Calculated properties

Calculations on the elementary reaction cyclo[CH2CH2CH2CHCH]_ads → cyclo[CH2CH2CHCHCH]_ads + H_ads over Al-terminated D023-type ZrAl3(110) with r²SCAN+rVV10//rev-vdW-DF2 (remark: the same calculation in rev-vdW-DF2 missed its lab check) yield a forward barrier E_a,fwd, referenced to the adsorbed reactant of 1.07 eV and a transition-state energy relative to the gas-phase reactant of 0.08 eV.
With RPBE//rev-vdW-DF2, we obtain for the decomposition of adsorbed SiBrCl2 to adsorbed SiBrCl and adsorbed Cl on silicon-terminated HfSi(210) (indexed with b < c < a) a forward barrier E_a,fwd, referenced to the adsorbed reactant of 0.09 eV.
Calculations on Co(CO)4* → Co(CO)3* + CO* on H-precovered, Si-terminated CoSi2(111) (8.1 H/nm²) (1.12 nm² surface supercell) with r²SCAN+rVV10//rev-vdW-DF2 (remark: the same calculation in rev-vdW-DF2 missed its lab check on clean surfaces' barriers; the layer has a lower arrangement that the search missed) yield a forward barrier E_a,fwd, referenced to the adsorbed reactant of 0.69 eV and a transition-state energy relative to the gas-phase reactant of -1.38 eV.
With RPBE//rev-vdW-DF2, we obtain for RuCl4* → RuCl3* + Cl* on Al-terminated RuAl(100) with 5.6 Cl nm⁻² preadsorbed (1.07 nm² surface supercell) (remark: the barrier may be too high, as the path starts above the reactants' lowest state; the layer rearranges into a higher form than its reference, and a lower one may exist; the search may have missed a lower arrangement of the layer) a forward barrier E_a,fwd, referenced to the adsorbed reactant of 0.58 eV, a transition-state energy relative to the gas-phase reactant of -1.90 eV and a transition-state destabilisation relative to the clean surface, both energies referenced to the gas (positive = less stable) of 3.13 eV.
With RPBE//rev-vdW-DF2, we obtain for CCF2* → CCF* + F* on Ir(100) a forward barrier E_a,fwd, referenced to the adsorbed reactant of 0.79 eV.
Calculations on CF3CHO* → CF3CO* + H* on Rh(100) with RPBE//rev-vdW-DF2 yield a forward barrier E_a,fwd, referenced to the adsorbed reactant of 0.13 eV and a transition-state energy relative to the gas-phase reactant of -0.28 eV.
Calculations on the reaction (Cp)* → CHCHCHCHCH* on Al-terminated Ni2Al3(10-11) with rev-vdW-DF2 (remark: this method missed its lab check) yield a forward barrier E_a,fwd, referenced to the adsorbed reactant of 1.62 eV.
Calculations on the reaction HfCp2(NH)Cl* → HfCp2Cl* + NH* on Hf/N-terminated HfN(100) with optB88-vdW//rev-vdW-DF2 (remark: the same calculation in rev-vdW-DF2 missed its lab check; a lower path, on which other bonds change too, may exist; the barrier may be too low, as DFT didn't follow the whole path; the barrier may be far too high, as the path may not begin at the reactant's lowest pose) yield a forward barrier E_a,fwd, referenced to the adsorbed reactant of 2.01 eV.
Calculations on elimination of one (CH3)3CN ligand from surface-bound Mo((CH3)3CN)2(N(CH3)2)2, leaving Mo((CH3)3CN)(N(CH3)2)2* and (CH3)3CN* on Mo(110) with a 14.3 Al/nm² precoverage (1.75 nm² surface supercell) with r²SCAN+rVV10//rev-vdW-DF2 (remark: the same calculation in rev-vdW-DF2 missed its lab check on clean surfaces' barriers; the saddle has no imaginary mode on a rigid slab) yield a forward barrier E_a,fwd, referenced to the adsorbed reactant of 0.49 eV, a transition-state energy relative to the gas-phase reactant of -2.07 eV and a transition-state destabilisation relative to the clean surface, both energies referenced to the gas (positive = less stable) of 2.75 eV.
Calculations on CH3CH(CH3)OH* → CH3C(CH3)OH* + H* on Pt(111) with RPBE//rev-vdW-DF2 (remark: further bonds break past the saddle; the reactant is unbound in this method, so this means little) yield a forward barrier E_a,fwd, referenced to the adsorbed reactant of 0.55 eV.
Calculations on the reaction Ru(cymene)(chd)* → Ru(cyclo[C(C(CH3)2)CHCHC(CH3)CHCH])(chd)* + H* on Ru(0001) precovered with 7.5 O per nm² (1.59 nm² cell, chd: 1,3-cyclohexadiene, cymene: p-cymene) with r²SCAN+rVV10//rev-vdW-DF2 (remark: the same calculation in rev-vdW-DF2 missed its lab check on clean surfaces' barriers; includes a transfer of charge that depends on the cell, and is probably overstated) yield a forward barrier E_a,fwd, referenced to the adsorbed reactant of 0.76 eV.
With RPBE//rev-vdW-DF2, we obtain for the reaction SiCl2* → SiCl* + Cl* on Co/Si-terminated CoSi(100) precovered with 10.2 O per nm² (1.17 nm² cell) (remark: the surface itself rearranges; the layer rearranges into a lower form than its reference; the saddle has no imaginary mode on a rigid slab; counts from the reactant's rearranged layer; may include a further rebuilding of the surface; the top lies below the separated reactants or products) a forward barrier E_a,fwd, referenced to the adsorbed reactant of -0.01 eV.
Calculations on Ni(CH2CHCH2)* → Ni* + CH2CHCH2* on the Al-terminated (100) surface of NiAl with RPBE//rev-vdW-DF2 yield a forward barrier E_a,fwd, referenced to the adsorbed reactant of 0.78 eV.
With RPBE//rev-vdW-DF2, we obtain for the TaSi2(10-12) surface reaction Si2Cl6* → SiCl2SiCl3* + Cl* (Si-terminated slab, 11.8 at./nm² of preadsorbed Si) (1.53 nm² surface supercell) (remark: the reactant is unbound in this method, so this means little) a forward barrier E_a,fwd, referenced to the adsorbed reactant of 1.06 eV.
With optB88-vdW//rev-vdW-DF2, we obtain for the reaction Pt(CH3)3(Cp)* → Pt(cyclo[CCHCHCHCH])(CH3)3* + H* on Si-terminated PtSi(011) (axes b < a < c) precovered with 5.7 I per nm² (1.58 nm² surface supercell) (remark: the same calculation in rev-vdW-DF2 missed its lab check on clean surfaces' barriers; the surface itself rearranges; the layer rearranges into a higher form than its reference, and a lower one may exist) a forward barrier E_a,fwd, referenced to the adsorbed reactant of 1.90 eV.
Calculations on SiH4* → SiH3* + H* on NbSi2(10-12), Si-terminated, 7.8 CH3 nm⁻² precoverage (1.53 nm² surface supercell) with RPBE//rev-vdW-DF2 (remark: the surface itself rearranges; the layer rearranges into a higher form than its reference, and a lower one may exist; may include a further rebuilding of the surface; the reactant is unbound in this method, so this means little) yield a forward barrier E_a,fwd, referenced to the adsorbed reactant of 0.02 eV.
Calculations on the reaction Ta(HN(CH3)2)(N(CH3)2)2(NH)* → Ta(N(CH3)2)2(NH)* + HN(CH3)2* on N-terminated ε-TaN(10-11) with optB88-vdW//rev-vdW-DF2 (remark: the same calculation in rev-vdW-DF2 missed its lab check) yield a forward barrier E_a,fwd, referenced to the adsorbed reactant of 0.40 eV.
Calculations on SiCl4* scission to SiCl3* + Cl* over Ni-terminated δ-phase Ni2Si (100) (lattice axes b < a < c) carrying 2.9 preadsorbed PF3 per nm² (1.05 nm² surface supercell) with r²SCAN+rVV10//rev-vdW-DF2 (remark: the same calculation in rev-vdW-DF2 missed its lab check on clean surfaces' barriers; the layer rearranges into a higher form than its reference, and a lower one may exist; the saddle is mainly another motion than the bond's breaking) yield a forward barrier E_a,fwd, referenced to the adsorbed reactant of 0.52 eV and a transition-state energy relative to the separately adsorbed products of 1.94 eV.
With RPBE//rev-vdW-DF2, we obtain for the reaction Mo((CH3)3CN)(N(CH3)2)2* → Mo((CH3)3CN)(N(CH3)2)* + N(CH3)2* on Mo/Si-terminated tetragonal MoSi2(110) a forward barrier E_a,fwd, referenced to the adsorbed reactant of 0.70 eV.
With rev-vdW-DF2, we obtain for the reaction H2* → 2 H* on Si-terminated IrSi(011) (axes b < a < c) precovered with 15.3 Si per nm² (1.57 nm² cell) (remark: this method missed its lab check on clean surfaces' barriers; a stray imaginary mode, so a lower structure may lie near; the layer is metastable) a forward barrier E_a,fwd, referenced to the adsorbed reactant of 0.62 eV.
With RPBE//rev-vdW-DF2, we obtain for the reaction Sc(Me-amd)3* → Sc(CH3NC(CH3)NCH2)(Me-amd)2* + H* on Al/Sc-terminated Al3Sc(111) precovered with 2.0 Me-amd per nm² (2.03 nm² cell, Me-amd: N,N'-dimethylacetamidinate) (remark: the layer rearranges into a higher form than its reference, and a lower one may exist; the reactant is unbound in this method, so this means little) a forward barrier E_a,fwd, referenced to the adsorbed reactant of 3.21 eV.
With optB88-vdW//rev-vdW-DF2, we obtain for the reaction Rh(PF3)2* → Rh(PF3)* + PF3* on Si-terminated MnP-type RhSi(011) (axes b < a < c) precovered with 12.6 Si per nm² (1.58 nm² cell) (remark: the same calculation in rev-vdW-DF2 missed its lab check on clean surfaces' barriers; the barrier may be too high, as the path starts above the reactants' lowest state; the search may have missed a lower arrangement of the layer) a forward barrier E_a,fwd, referenced to the adsorbed reactant of 0.64 eV, a transition-state energy relative to the separately adsorbed products of 0.64 eV and a transition-state destabilisation relative to the clean surface, both energies referenced to the gas (positive = less stable) of -0.58 eV.
With rev-vdW-DF2, we obtain for the reaction Al(Cp)* → Al* + (Cp)* on Al/Cu-terminated η2-CuAl(001) (axes b < c < a) (remark: this method missed its lab check; only an estimate, as no saddle converged) a forward barrier E_a,fwd, referenced to the adsorbed reactant of 0.06 eV and a transition-state energy relative to the gas-phase reactant of -1.24 eV.
Calculations on the reaction OH* → H* + O* on Al/Cu-terminated θ-CuAl2(101) with r²SCAN+rVV10//rev-vdW-DF2 (remark: the same calculation in rev-vdW-DF2 missed its lab check) yield a forward barrier E_a,fwd, referenced to the adsorbed reactant of 0.93 eV.